Simulation summary

DFT-LDA predicts that CdZn2HgSe3Te (Cm) (remark: doubtful: it includes the strain energy of another functional's geometry) has a CdHg3Se3Te–CdZn3Se3Te mixing energy (R3m endmembers as reference) of 5.077 meV per atom. r2SCAN+rVV10+SOC gives a neutral Ti-site vacancy in TiRh4Zn2Al (P4/mmm) (supercell size: 32 atoms, reference: pure elements) an E_form of 4.67 eV. optB88-vdW predicts that Ta2Nb2As3P5 (P1) (remark: doubtful: it includes the strain energy of another functional's geometry) has a TaNbAs4–TaNbP4 mixing energy (Cm endmembers as reference) of 18.57 meV per atom. HSE06+D3 gives Bi2S2Te (Cm) a computed VBM–CBM gap of 1.28 eV. r2SCAN meta-GGA predicts that a Ca4Mg(110) slab (P-42_1c) (thickness t = 19.9 Å) has a near-Fermi-level density of states (DOS, window half-width ≈ 0.2 eV) of 1.054 states/eV per atom. HSE06 hybrid DFT predicts that an Ag2PdSnF8(110) slab (P-1) (thickness t = 7.5 Å) has a computed min. direct gap of 3.117 eV. DFT (PBEsol) gives a neutral Se-site vacancy (next to 6 Mg) in MgScSe2 (P-3m1) (supercell size: 36 atoms, reference: pure elements) an E_form of 3.80 eV. SCAN+rVV10 predicts that tetragonal perovskite KMnF3 (I4/mcm) has a computed width of the largest electronic gap close to E_F of 3.245 eV and a computed energy separation between the highest filled and lowest empty states of 3.245 eV. r2SCAN+SOC gives In-site Pb in Y6PtIn2 (P-62m) (1 out of 6) an energy of substitution of -0.39 eV. DFT (PBEsol) gives Cs2Y2S3Te (P3m1) a formation energy per atom of -1.77 eV atom⁻¹. r2SCAN meta-GGA gives In2GeS (I-42d) (remark: doubtful) a m_h* (harmonic average over directions) of 0.093 m_e. r2SCAN+rVV10 gives a neutral Tl vacancy in Tl2SeI4 (I4/mmm) (28-atom cell, from the pure elements) (remark: doubtful: it includes the strain energy of another functional's geometry) an E_form of 1.97 eV. r2SCAN+rVV10 gives a Sc4IrCoNi2(11-20) slab (R-3m) (thickness t = 8.9 Å) a computed VBM–CBM gap of 0.00 eV. DFT (PBEsol) predicts that Zr-site Y in MgZrNb2O8 (P2) (1 out of 4) has an energy of substitution of 2.20 eV. r2SCAN+rVV10 gives Al-site Ga (site 1 of 2) in thiogallate-type CdAl2Se4 (1 out of 10) (remark: doubtful: it includes the strain energy of another functional's geometry) an energy of substitution of 0.81 eV. DFT (PBEsol) gives Al substituting for Ni (next to 4 Ir and 8 Ni) in IrRhNi2 (P4mm) (1 in 16) a near-Fermi-level density of states (DOS, window half-width ≈ 0.4 eV) of 1.507 states/eV per atom, a degree of spin polarisation around E_F of -2.90 % and a largest local magnetic moment (spin contribution) of 0.124 Bohr magnetons. r2SCAN meta-GGA predicts that a RbKSc2As2O(100) slab (I4mm) (thickness t = 6.5 Å) has a γ_surf of 0.97 J/m². rVV10 predicts that a nanosheet of CoFCl (P2_1/m) (2L) has a conduction-band effective mass of 3.96 m_e. WC gives a (110) surface slab of AuZn2Ga (approximately 7 Å thick, with Ag on the outermost Au sites) a vacuum work function of 4.42 eV. HSE06 hybrid DFT predicts that a (001) surface slab of NdTeCl (approximately 8 Å thick, with S on the outermost Te sites) has a largest local magnetic moment (spin contribution) of 2.875 Bohr magnetons. HSE06 hybrid DFT gives Zn-site Al (site 2 of 4) in Hf3VZn8 (Cm) (1 out of 24) an energy of substitution of -0.39 eV. r2SCAN meta-GGA gives Ag8SbP2 (C2/m) a near-Fermi-level density of states (DOS, window half-width ≈ 0.4 eV) of 0.218 states/eV per atom. r2SCAN meta-GGA predicts that Cu-site Re in Cu3Sn (P6_3/mmc) (1 out of 18) has a near-Fermi-level density of states (DOS, window half-width ≈ 0.4 eV) of 0.340 states/eV per atom. HSE06+D3(BJ) gives a sheet of Hf2ZrTi2S10 (C2/m) (1 layer) a computed VBM–CBM gap of 1.41 eV. r2SCAN meta-GGA predicts that a neutral P antisite on the Mn site in MnPdP (P31m) (supercell size: 27 atoms, reference: pure elements) has an E_form of 2.64 eV. HSE06 hybrid DFT predicts that La substituting for U in UIr2 (Fd-3m) (1 in 8) (remark: doubtful: it includes the strain energy of another functional's geometry) has an energy of substitution of 0.18 eV. MS0 gives a neutral Fe vacancy in K2FeGeTe4 (I-42m) (32-atom cell, from the pure elements) (remark: doubtful: it includes the strain energy of another functional's geometry) an E_form of 0.90 eV. MACE-MPA-0 (machine-learned potential) gives the (11-20) surface of AgCuZn2 (R-3m) (5.5 Å film) a γ_surf of 0.86 J/m². optPBE-vdW gives a nanosheet of Ni2TeSe3 (R-3m) (number of layers: 1) a cleavage energy E_cl of 0.42 J/m². vdW-DF-cx predicts that a neutral Zr-site vacancy in Zr2TiGeO8 (C2/m) (36 atoms per supercell) has a total spin magnetic moment of the cell of 1.918 Bohr magnetons and a largest local magnetic moment (spin contribution) of 0.465 Bohr magnetons. DFT (PBEsol) gives the (100) surface of YZn2Ga2 (P4/nmm) (4.1 Å film) a γ_surf of 1.21 J/m². TM gives Zr-site W in ZrTi2NiSi4 (Pm) (1 out of 4) (remark: doubtful: it includes the strain energy of another functional's geometry) an energy of substitution of 1.67 eV.